Calculated properties

Within r2SCAN+U, NaCaFe2Si4O12 [P1] is found to have a mean net atomic charge of Na from Bader analysis of 0.89 e, a mean net atomic charge of Ca from Bader analysis of 1.63 e, a mean net atomic charge of Fe from Bader analysis of 1.77 e, a mean net atomic charge of Si from Bader analysis of 3.32 e and a mean net atomic charge of O from Bader analysis of -1.61 e. Within DFT (r2SCAN), CeVO4F [C2/m] is found to have a mean net atomic charge of Ce from Bader analysis of 2.56 e, a mean net atomic charge of V from Bader analysis of 2.29 e, a mean net atomic charge of O from Bader analysis of -1.03 e and a mean net atomic charge of F from Bader analysis of -0.71 e. Within DFT (r2SCAN), Ce2NpTaN6 [P2_1/c] is found to have a mean net atomic charge of Ce from Bader analysis of 2.05 e, a mean net atomic charge of Np from Bader analysis of 2.34 e, a mean net atomic charge of Ta from Bader analysis of 2.63 e and a mean net atomic charge of N from Bader analysis of -1.51 e. Within r2SCAN+rVV10, K3Na2InBr6 [C2/m] is found to have a mean net atomic charge of K from Bader analysis of 0.83 e, a mean net atomic charge of Na from Bader analysis of 0.88 e, a mean net atomic charge of In from Bader analysis of 0.70 e and a mean net atomic charge of Br from Bader analysis of -0.83 e. V3Cr7 [C2/m] was studied in DFT (r2SCAN), where its mean net atomic charge of V from Bader analysis equals 0.46 e and its mean net atomic charge of Cr from Bader analysis equals -0.20 e. Within DFT (r2SCAN), TiPd3Zn [C2/m] is found to have a mean net atomic charge of Ti from Bader analysis of 1.47 e, a mean net atomic charge of Pd from Bader analysis of -0.61 e and a mean net atomic charge of Zn from Bader analysis of 0.36 e. Within DFT (r2SCAN), Y(IO3)3 [P21/c] is found to have a mean net atomic charge of Y from Bader analysis of 2.37 e, a mean net atomic charge of I from Bader analysis of 2.71 e and a mean net atomic charge of O from Bader analysis of -1.17 e. SrGa2Te2Se2 [Cccm] was studied in r2SCAN+rVV10, where its mean net atomic charge of Sr from Bader analysis equals 1.53 e, its mean net atomic charge of Ga from Bader analysis equals 0.90 e, its mean net atomic charge of Te from Bader analysis equals -0.74 e and its mean net atomic charge of Se from Bader analysis equals -0.93 e. RbScGeTe3 [P2_1/m] was studied in r2SCAN+rVV10, where its mean net atomic charge of Rb from Bader analysis equals 0.79 e, its mean net atomic charge of Sc from Bader analysis equals 1.70 e, its mean net atomic charge of Ge from Bader analysis equals 0.31 e and its mean net atomic charge of Te from Bader analysis equals -0.94 e. K10O3Br4 [I4/mmm] was studied in r2SCAN+rVV10, where its mean net atomic charge of K from Bader analysis equals 0.80 e, its mean net atomic charge of O from Bader analysis equals -1.52 e and its mean net atomic charge of Br from Bader analysis equals -0.85 e. CaLaNi2As2 [P-3m1] was studied in DFT (r2SCAN), where its mean net atomic charge of Ca from Bader analysis equals 1.42 e, its mean net atomic charge of La from Bader analysis equals 1.56 e, its mean net atomic charge of Ni from Bader analysis equals -0.35 e and its mean net atomic charge of As from Bader analysis equals -1.14 e. Within DFT (r2SCAN), CaLaMgNbO6 [Cm] is found to have a mean net atomic charge of Ca from Bader analysis of 1.62 e, a mean net atomic charge of La from Bader analysis of 2.15 e, a mean net atomic charge of Mg from Bader analysis of 1.76 e, a mean net atomic charge of Nb from Bader analysis of 2.84 e and a mean net atomic charge of O from Bader analysis of -1.39 e. Within DFT (r2SCAN), HfNi6Al6 [Immm] is found to have a mean net atomic charge of Hf from Bader analysis of 1.44 e, a mean net atomic charge of Ni from Bader analysis of -1.60 e and a mean net atomic charge of Al from Bader analysis of 1.36 e. Within DFT (r2SCAN), CaMg9Rh2 [I41/amd] is found to have a mean net atomic charge of Ca from Bader analysis of 1.37 e, a mean net atomic charge of Mg from Bader analysis of 0.99 e and a mean net atomic charge of Rh from Bader analysis of -5.14 e. CeMgSbN [P4/nmm] was studied in DFT (r2SCAN), where its mean net atomic charge of Ce from Bader analysis equals 1.96 e, its mean net atomic charge of Mg from Bader analysis equals 1.53 e, its mean net atomic charge of Sb from Bader analysis equals -2.03 e and its mean net atomic charge of N from Bader analysis equals -1.46 e. MgRh3C [Pm-3m] was studied in DFT (r2SCAN), where its mean net atomic charge of Mg from Bader analysis equals 1.62 e, its mean net atomic charge of Rh from Bader analysis equals -0.28 e and its mean net atomic charge of C from Bader analysis equals -0.78 e. Within r2SCAN+rVV10, C24H20I2N4O10 [P-1] is found to have a mean net atomic charge of C from Bader analysis of 0.26 e, a mean net atomic charge of H from Bader analysis of 0.24 e, a mean net atomic charge of O from Bader analysis of -0.94 e, a mean net atomic charge of N from Bader analysis of -0.49 e and a mean net atomic charge of I from Bader analysis of 0.17 e. Within DFT (r2SCAN), ordered Hf3In0.5Ga0.5 [P4/mmm] is found to have a mean net atomic charge of Hf from Bader analysis of 0.44 e, a mean net atomic charge of In from Bader analysis of -1.29 e and a mean net atomic charge of Ga from Bader analysis of -1.36 e. FeNi5Pd6 [P2/m] was studied in DFT (r2SCAN), where its mean net atomic charge of Fe from Bader analysis equals 0.78 e, its mean net atomic charge of Ni from Bader analysis equals 0.24 e and its mean net atomic charge of Pd from Bader analysis equals -0.33 e. Within r2SCAN+rVV10, C9H10AgNO2 [P21] is found to have a mean net atomic charge of Ag from Bader analysis of 0.55 e, a mean net atomic charge of C from Bader analysis of 0.19 e, a mean net atomic charge of O from Bader analysis of -1.25 e, a mean net atomic charge of N from Bader analysis of -1.11 e and a mean net atomic charge of H from Bader analysis of 0.13 e. C12H15Cl2NO4 [P-1] was studied in r2SCAN+rVV10, where its mean net atomic charge of C from Bader analysis equals 0.38 e, its mean net atomic charge of H from Bader analysis equals 0.13 e, its mean net atomic charge of O from Bader analysis equals -1.21 e, its mean net atomic charge of N from Bader analysis equals -1.15 e and its mean net atomic charge of Cl from Bader analysis equals -0.25 e. LaFe4Cm3O12 [Pm] was studied in r2SCAN+U, where its mean net atomic charge of La from Bader analysis equals 2.15 e, its mean net atomic charge of Fe from Bader analysis equals 1.89 e, its ⟨q_Bader⟩(Cm) equals 2.13 e and its mean net atomic charge of O from Bader analysis equals -1.34 e. Within DFT (r2SCAN), Sc4In2CN [P-3m1] is found to have a mean net atomic charge of Sc from Bader analysis of 1.62 e, a mean net atomic charge of In from Bader analysis of -1.11 e, a mean net atomic charge of C from Bader analysis of -2.22 e and a mean net atomic charge of N from Bader analysis of -2.04 e. Li2PbHfF8 [I-4] was studied in DFT (r2SCAN), where its mean net atomic charge of Li from Bader analysis equals 0.92 e, its mean net atomic charge of Pb from Bader analysis equals 1.64 e, its mean net atomic charge of Hf from Bader analysis equals 2.94 e and its mean net atomic charge of F from Bader analysis equals -0.80 e. Within DFT (r2SCAN), Ti2V5Mo2 [C2/m] is found to have a mean net atomic charge of Ti from Bader analysis of 0.89 e, a mean net atomic charge of V from Bader analysis of 0.00 e and a mean net atomic charge of Mo from Bader analysis of -0.90 e. Within r2SCAN+rVV10, K8Br4Cl3 [C2/m] is found to have a mean net atomic charge of K from Bader analysis of 0.82 e, a mean net atomic charge of Br from Bader analysis of -0.84 e and a mean net atomic charge of Cl from Bader analysis of -0.88 e. ZrMnFeP2 [I-4m2] was studied in DFT (r2SCAN), where its mean net atomic charge of Zr from Bader analysis equals 1.72 e, its mean net atomic charge of Mn from Bader analysis equals 0.19 e, its mean net atomic charge of Fe from Bader analysis equals -0.04 e and its mean net atomic charge of P from Bader analysis equals -0.94 e. PbReO4I [Pmn21] was studied in DFT (r2SCAN), where its mean net atomic charge of Pb from Bader analysis equals 1.37 e, its mean net atomic charge of Re from Bader analysis equals 2.95 e, its mean net atomic charge of O from Bader analysis equals -0.95 e and its mean net atomic charge of I from Bader analysis equals -0.52 e. Within r2SCAN+rVV10, C4H4FN3O [P21/c] is found to have a mean net atomic charge of C from Bader analysis of 1.06 e, a mean net atomic charge of H from Bader analysis of 0.42 e, a mean net atomic charge of O from Bader analysis of -1.28 e, a mean net atomic charge of N from Bader analysis of -1.33 e and a mean net atomic charge of F from Bader analysis of -0.69 e. TiVFeRu [P4mm] was studied in DFT (r2SCAN), where its mean net atomic charge of Ti from Bader analysis equals 1.33 e, its mean net atomic charge of V from Bader analysis equals 0.96 e, its mean net atomic charge of Fe from Bader analysis equals -0.92 e and its mean net atomic charge of Ru from Bader analysis equals -1.36 e. Within DFT (r2SCAN), Mg7Si2O8(OH)6 [P63] is found to have a mean net atomic charge of Mg from Bader analysis of 1.76 e, a mean net atomic charge of H from Bader analysis of 0.58 e, a mean net atomic charge of Si from Bader analysis of 3.30 e and a mean net atomic charge of O from Bader analysis of -1.60 e. Within DFT (r2SCAN), BaY2MgO5 [Immm] is found to have a mean net atomic charge of Ba from Bader analysis of 1.54 e, a mean net atomic charge of Y from Bader analysis of 2.17 e, a mean net atomic charge of Mg from Bader analysis of 1.74 e and a mean net atomic charge of O from Bader analysis of -1.52 e.